DFT results

According to r²SCAN+rVV10, triclinic C26H36N2O6P2 in P-1 has a formation energy of -0.30 eV per atom.

According to r²SCAN, orthorhombic Na2YbMoO4(PO4) in Ibca has a gap slope with pressure of 14.7 meV/GPa, a calculated gap slope with log volume of -0.95 eV, a calculated least direct gap slope with log volume of -0.90 eV, a log moment slope with log volume of 0.02 and a hydrostatic bulk modulus of 64.7 GPa.

At the r²SCAN+rVV10 level, tetragonal Fr5AgO2Se in P4/mmm shows an electron mass (in the ab plane) of 0.53 m_e and an electron mass (along c) of 0.34 m_e.

At the r²SCAN+rVV10 level, rhombohedral BaYTe2 in R-3m shows a field gradient Vzz (Ba) of -2.87 ×10²¹ V/m², a field gradient's asymmetry (Ba) of 0.00, a quadrupole coupling size (Ba) of 16.4 MHz, a highest NQR line (Ba) of 8.20 MHz, a field gradient Vzz (Y) of 0.06 ×10²¹ V/m² and a field gradient's asymmetry (Y) of 0.00.

At the r²SCAN+rVV10 shifted to the HSE06 gap level, Cs6RaCl8 in Fm-3m shows a refractive index at long wavelengths of 1.55, an electronic permittivity of 2.40, a refractive index at 589 nm of 1.57, a Abbe number of 48, an onset of direct absorption at 1 per μm of 6.34 eV and a calculated onset above band gap of 0.12 eV.

At the r²SCAN level, tetragonal LaIr2GeAs in P4/nmm shows an electrons per atom (filled shells, As 4p) of 3.4 and a band centre from the Fermi level (filled shells, As 4p) of -4.69 eV.

At the r²SCAN level, hexagonal Hf3Al in P63/mmc shows a states at the Fermi level of 0.53 per eV per atom.

At the r²SCAN+rVV10 level, monoclinic BaSrAs in P21/m shows an electrons per atom (filled shells, Ba 5p) of 6.0, a band centre from the Fermi level (filled shells, Ba 5p) of -14.23 eV, an electrons per atom (filled shells, As 4s) of 1.8, a band centre from the Fermi level (filled shells, As 4s) of -9.83 eV, an electrons per atom (filled shells, As 4p) of 5.0 and a band centre from the Fermi level (filled shells, As 4p) of -1.86 eV.